formula	system	theory	remark	result
InGaZnO4 (amorphous, quench rate = 3 K/ps)	O atom (neighbours Ga at 1.82 Å (which has 4 O), Zn at 1.98 Å (5 O), Zn at 2.03 Å (4 O), In at 2.24 Å (6 O); 2.3 Å from the defect) at an O vacancy (charge +2; the missing O was bonded to 2 Ga and 2 Zn; nearest metals Ga at 2.1 Å, Zn at 2.2 Å, Zn at 2.3 Å, Ga at 2.3 Å and In at 3.4 Å), convolved with a 1 eV broadening function, energies calibrated on the observed peak of ZnO	r2SCAN with half a core hole	not checked against measurements; a learned potential made the glass	X-ray absorption cross-section σ at O K-edge peak 1 of 2 1.00 Mb; O K-edge XAS intensity at the top of peak 2 of 2 (as a cross section) 0.92 Mb
amorphous 4:1:1 indium-gallium-zinc oxide	O atom (neighbours Ga at 1.82 Å (which has 4 O), In at 2.11 Å (6 O), In at 2.34 Å (6 O)), quenched structure 3, no defects, broadening of 1 eV, energy axis shifted so the ZnO peak matches experiment	r2SCAN with half a core hole	not checked against measurements; a learned potential made the glass	X-ray absorption cross-section σ at O K-edge peak 1 of 3 0.81 Mb; O K-edge XAS intensity at the top of peak 2 of 3 (as a cross section) 1.12 Mb; photoabsorption cross-section σ at the 3rd of 3 O K-edge peaks 0.42 Mb
amorphous In-Ga-Zn oxide (In:Ga:Zn = 1:3:6)	O atom (neighbours Ga at 1.76 Å (which has 3 O), In at 2.08 Å (5 O), Zn at 2.11 Å (4 O); 3.23 Å from the defect) at an O vacancy (charge +2; the missing O was bonded to 2 Ga and 2 Zn; nearest metals Zn at 2.4 Å, Ga at 2.4 Å, Zn at 2.5 Å, Ga at 3.0 Å and Zn at 3.1 Å), 1 eV broadening, energy scale calibrated to ZnO's measured peak	r2SCAN with a full core hole	not checked against measurements; a learned potential made the glass	X-ray absorption cross-section σ at O K-edge peak 1 of 4 0.97 Mb; O K-edge XAS intensity at the top of peak 2 of 4 (as a cross section) 0.77 Mb; photoabsorption cross-section σ at the 3rd of 4 O K-edge peaks 0.65 Mb; cross section at the 4th of 4 maxima in the O K-edge XANES 0.46 Mb